DFT results

DFT (r2SCAN) predicts that Co3Ru2 in P4/mmm has a C13 of 165.9 GPa, a C33 of 223.5 GPa, a C44 of 182.7 GPa, a largest atomic spin magnetic moment of 1.976 Bohr magnetons, a Poisson's ratio from the Hill-averaged bulk and shear moduli of 0.270 and a polycrystalline longitudinal elastic wave velocity v_l of 5.655 km s⁻¹. DFT-PBEsol predicts that HgMg2S2Se in P3m1 has a C13 of 38.34 GPa, a C33 of 84.61 GPa, a C44 of 13.76 GPa, a Poisson's ratio from the Hill-averaged bulk and shear moduli of 0.367, a polycrystalline longitudinal elastic wave velocity v_l of 4.138 km s⁻¹ and an isotropic aggregate V_S of 1.895 km s⁻¹.